First-principles data

When a (100) slab of orthorhombic IrRh (Pmmn) (d_slab = 12.1 Å) is calculated with rev-vdW-DF2, the workfunction is 5.0 eV.

We ran hybrid DFT (HSE06) on tetragonal Ca4LaSe5 (I4/mmm) (remark: doubtful: it includes the strain energy of another functional's geometry) and found that its E_form is -2.2 eV per atom.

When monoclinic Mg4Co (C2/c) is calculated with DFT (LDA), the DOS within ~0.4 eV of EF is 0.629 states/eV per atom, the degree of spin polarisation around EF is -32.05 % and the largest on-site spin moment is 0.871 μB.

We ran DFT (r2SCAN) on a neutral Zn antisite on the Si site (Zn_Si) in monoclinic Cu2ZnSiSe3Te (Cm) (32-atom cell, chemical potentials of the pure elements) and found that its defect formation enthalpy ΔHf is -0.2 eV.

When Zr replacing Mo (Zr_Mo) in 2H-MoSe2 (1/8 substitution) is calculated with rVV10, the substitution energy E_sub is -0.7 eV.

We ran MACE-MPA-0 (machine-learned potential) on Sn substituting for Sb in LiTl2SbCl6 (C2/m) (1 in 4) and found that its substitution energy E_sub is -0.2 eV.

When Fe replacing Si (Fe_Si) in orthorhombic Mg2GeSiN4 (Pmn2_1) (1/4 substitution) is calculated with r2SCAN+rVV10, the cell spin magnetic moment is 4 μB and the largest on-site spin moment is 3.039 μB.

We ran r2SCAN+SOC on a (10-10) slab of hexagonal Ti2CSb (P6_3/mmc) (d_slab = 13.9 Å) (remark: doubtful: it includes the strain energy of another functional's geometry) and found that its surface formation energy is 2.1 J m-2.

When tetragonal Y3CuAg2 (P4/mmm) is calculated with DFT (r2SCAN), the single-crystal elastic constant C44 is 36.19 GPa, the Hill-averaged Poisson ratio is 0.303, the aggregate compressional wave velocity VP is 4.202 km/s, the transverse acoustic velocity vT in polycrystalline form is 2.234 km/s and the Debye temperature derived from elastic moduli is 262.1 K.

We ran DFT-PBEsol on Zn replacing Mn (Zn_Mn) in orthorhombic MnAu3Cu4 (Pmma) (1/4 substitution) and found that its DOS within ~0.4 eV of EF is 0.368 states/eV per atom, its degree of spin polarisation around EF is -19.17 %, its cell spin magnetic moment is 11.95 μB and its largest on-site spin moment is 3.799 μB.

When a (311) slab of cubic BaBi3 (Pm-3m) (d_slab = 9.1 Å) is calculated with r2SCAN+SOC, the calculated bandgap is 0.0 eV.

We ran DFT (r2SCAN) on the (101) surface of TaNbC2 (I41/amd) (11.9 Å film) and found that its workfunction is 3.7 eV.